DFT results

| Formula | Space group | Theory | Remark | Net magnetic moment [μB/atom] |
|---|---|---|---|---|
| TbCl2F | C2/c, No. 15 | r2SCAN | 4f moments left out | 0.0 |